First-principles data

Calculations on the (110) surface of HfMoO4 (I41/amd) (5.3 Å film) with PBEsol+DMFT yield a largest lasting moment of a d shell in the paramagnet of 1.866 μB and a largest instantaneous moment of a d shell of 2.198 μB.
With PBEsol+DMFT, we obtain for Al substituting for Zn in Sr2RuZnO6 (C2/m) (1 in 4) a largest lasting moment of a d shell in the paramagnet of 1.800 μB and a largest instantaneous moment of a d shell of 2.311 μB.
With PBEsol+DMFT, we obtain for the (110) surface of TiMnIrSn (F-43m) (8.7 Å film) a largest lasting moment of a d shell in the paramagnet of 3.636 μB and a largest instantaneous moment of a d shell of 3.758 μB.
Calculations on a sheet of Pt3PdS8 (R-3m) (2 layers) with PBEsol+DMFT yield a largest lasting moment of a d shell in the paramagnet of 0.009 μB and a largest instantaneous moment of a d shell of 1.011 μB.
Calculations on RuRh₅Ni₂ (I4/mmm) with PBEsol+DMFT yield a largest lasting moment of a d shell in the paramagnet of 0.389 μB and a largest instantaneous moment of a d shell of 1.653 μB.
With PBEsol+DMFT, we obtain for BaPdO₃ (C2/m) a largest lasting moment of a d shell in the paramagnet of 0.000 μB and a largest instantaneous moment of a d shell of 1.110 μB.
Calculations on a neutral zinc-on-carbon antisite defect (Zn_C) in V₄ZnC₂S (P6̄m2) (calculated in a cell of 32 atoms) with PBEsol+DMFT yield a largest lasting moment of a d shell in the paramagnet of 0.274 μB and a largest instantaneous moment of a d shell of 1.875 μB.
With PBEsol+DMFT, we obtain for a sheet of Ni2TeSe3 (R-3m) (2 layers) a largest lasting moment of a d shell in the paramagnet of 0.087 μB, a largest instantaneous moment of a d shell of 1.101 μB and a mass enhancement of the quasiparticles of 1.112.